| Formula | Space group | System | Functional | Remark | Result |
|---|---|---|---|---|---|
| hexagonal Ir6WTi | P-6m2 | - | HSE | without LO-TO splitting | maximum zone-center phonon frequency (no LO-TO splitting) 258 cm⁻¹ |
| cubic CdPd7 | Fm-3m | - | PET-OMat-S (machine-learned potential) | - | mean atomic volume 15.8 Å³ per atom |
| tetragonal ordered Ba0.5Ca0.5Te | P4/mmm | - | PET-OMAD-S (machine-learned potential) | - | elastic stiffness coefficient c44 12.73 GPa; VRH Poisson's ratio 0.273; longitudinal sound velocity vl (polycrystalline) 3.621 km s⁻¹; polycrystalline transverse sound velocity 2.024 km s⁻¹; Debye temperature ΘD from the average sound velocity 200.9 K |
| trigonal Pb3Pt2 | P-3m1 | - | PET-OMat-S (machine-learned potential) | - | formation energy per atom -0.11 eV atom⁻¹ |
| tetragonal Ni5GeSi | P4/mmm | biaxially strained by -1% in the (110) plane | GGA-PBEsol | - | calculated band gap Eg 0.00 eV |
| Ti2NbTe4 | C2/m | +2.25% biaxial strain in the (001) plane | HSE | - | largest local magnetic moment (spin contribution) 0.914 μ_B |
| A15 AlMo3 | - | +2% strain applied along the [111] axis | SG4 | - | N(E) within ~0.2 eV of EF 0.450 states/eV per atom; E_strained − E_unstrained 5.123 meV/atom; uniaxial stress (tension positive) 5.620 GPa |
| tetragonal CoCuSe2 | P-4m2 | - | rVV10 | not the ground state | formation energy per atom -0.05 eV atom⁻¹ |
| tetragonal Pt6CrMo | P4/mmm | biaxially strained by +3% in the (100) plane | r²SCAN | - | mean atomic volume 15.5 Å³ per atom |
| monoclinic ordered YZrSe1.5S1.5 | Pm | - | DFT-LDA | doubtful: it includes the strain energy of another functional's geometry | formation energy per atom -1.72 eV atom⁻¹ |
| trigonal Cu7Co2 | P-31m | - | r²SCAN | - | net magnetization 0.37 μ_B/atom |
| hexagonal GaPdHf | P-62m | - | r²SCAN | - | shear modulus (VRH average) 69.71 GPa; isotropic Young's modulus in the Voigt–Reuss–Hill (VRH) scheme 182.2 GPa; elastic stiffness coefficient c11 254.3 GPa; elastic stiffness coefficient c12 105.7 GPa; elastic stiffness coefficient c13 129.2 GPa; elastic stiffness coefficient c33 189.1 GPa |
| tetragonal FeIrScB2 | I-4m2 | - | r2SCAN+rVV10 | - | N(E) within ~0.2 eV of EF 0.398 states/eV per atom; spin polarisation of the electronic states near the Fermi level -11.50 %; largest local magnetic moment (spin contribution) 2.303 μ_B |
| Zn4O3S | I-42m | +1.6% uniaxial strain along [110], other dimensions held | HSE | - | electron band mass 0.21 m₀ |
| trigonal MoNb4Si3C8 | P3m1 | - | r²SCAN | - | N(E) within ~0.4 eV of EF 0.436 states/eV per atom |
| monoclinic YO2 | C2/m | - | MS-PBEl | - | calculated lowest direct band-gap energy E_dir 4.306 eV |